Simulation summary

LDA gives CS2 (P63/mmc) a volume per atom of 12.7 Å^3/atom.